According to HISS, montroydite (mercuric oxide) has a calculated band gap of 2.74 eV. In the lab, it shows a band gap of 1.9 eV (montroydite).